Computed values

We ran SevenNet-0 (machine-learned potential) on tetragonal SrCuO2 and found that its mean atomic volume is 13.6 Å³ per atom. We ran PET-OMat-S (machine-learned potential) on ordered Sn0.5Si2.5N4 (space group Pm, No. 6) (shear strain of +2.25% between the [010] and [001] directions) and found that its strain energy is 1.668 meV per atom and its shear stress σ_s is 2.017 GPa. We ran MACE-MPA-0 (machine-learned potential) on Mn4GaGe3 (space group R3, No. 146) and found that its G_Hill is 69.26 GPa, its VRH Young's modulus is 171.9 GPa, its second-order elastic constant C11 is 203.6 GPa, its second-order elastic constant C12 is 65.23 GPa, its second-order elastic constant C13 is 66.71 GPa and its second-order elastic constant C33 is 192.8 GPa. When Ti2N2Se (space group P-3m1, No. 164) (constrained to the Ti2N2S lattice) is calculated with r²SCAN, the ⟨d_NN⟩ is 2.129 Å and the ⟨d_NN⟩ (Se site, 12-fold coordination) is 2.842 Å.